Calculations on trigonal AlGaPAs in P3m1 ((3,3) superlattice) with HSE06@PBE yield a computed band gap of 1.92 eV. Calculations on cubic CaIn2 in Fd-3m with r2SCAN+rVV10 yield a computed band gap of 0.00 eV. With DFT (PBE), we obtain for monoclinic PdPtGeSi in P21 ((2,2) superlattice) a computed band gap of 0.00 eV. With PBE+D3(BJ), we obtain for monoclinic HfZrS2TeSe in Pm ((1,1) superlattice) a computed band gap of 0.00 eV. Calculations on orthorhombic NaAuO in Cmme with DFT (PBE) yield a computed band gap of 1.67 eV. With r2SCAN+D3(BJ), we obtain for an isolated sheet of iridium oxide (untwisted bilayer, O over a subsurface O site of the other layer) a computed band gap of 0.00 eV. Calculations on monoclinic InGaPAs in Pm ((2,2) superlattice) with DFT (PBE) (remark: doubtful: the gap is so narrow that the bands may be crossed or inverted) yield a computed band gap of 0.14 eV. With B3PW91, we obtain for monoclinic Sn4SSeTe2 in Pm a computed band gap of 1.23 eV.